Calculated properties

- NH₃ binding to [Pd(H₂O)₄]²⁺ in water (giving [Pd(NH₃)(H₂O)₃]²⁺ + H₂O): DLPNO-CCSD(T)/CBS//B3LYP-D4 plus ωB97M-V/SMD solvation with no outer waters (remark: the same calculation in ωB97M-V/SMD missed its lab check; the method's mean absolute error on like measurements is 9.5 log units) log10 of the complex formation constant at 25 °C 15.7
- β-Si₃N₄, substitutional Zr on the Si site (ZrSi), ground-state configuration in each charge state: DD-r²SCAN (remark: the supercell may bias an open shell's anisotropy; not checked against measurements) lowest principal value of the force dipole tensor at defect charge q = -1, Fermi level at the top of the valence band (positive when it dilates the crystal) 14.7 eV, elastic dipole tensor, middle principal component, q = -1, EF at VBM, positive if the defect expands the lattice 27.0 eV, most positive principal value of the elastic dipole tensor for charge state -1, Fermi level pinned at the VBM (positive for an expansive defect) 31.0 eV